Task: estimate the RPBE on r2SCAN geometries result for one impact of a neutral 15 eV He atom on clean (100) surface of tungsten (incident along the normal, on a line that passes 1.36 Å from W at the top and 1.23 Å from W 1.5 Å below the top, slab at 0 K, at the moment of the greatest force on the projectile) (remark: not checked against measurements; one trajectory, not a mean).
Answer: E_pot relative to the resting slab plus the isolated projectile 11.85 eV

Q: What does DFT-r2SCAN give for one impact of a neutral 6.8 eV Xe atom on clean (111) surface of platinum (at peak projectile force in an impact at 45° to the surface normal on a slab at 0 K, incoming line at perpendicular distances of 0.94 and 1.90 Å from two uppermost Pt atoms) (remark: not checked against measurements; one trajectory, not a mean)?
A: The E_pot relative to the resting slab plus the isolated projectile is 1.71 eV.

Q: What does r2SCAN+rVV10 on r2SCAN geometries give for one impact of a neutral 15 eV Ar atom on Si(100)-(2×1), with one F on each dimer atom (incident along the normal, aimed at a point 0.1 Å from the highest Si atom, on a line that passes 0.59 Å from F 1.5 Å above the top and 0.10 Å from Si at the top, slab at 0 K, at the moment of the greatest force on the projectile) (remark: not checked against measurements; one trajectory, not a mean)?
A: The E_pot relative to the resting slab plus the isolated projectile is 5.11 eV.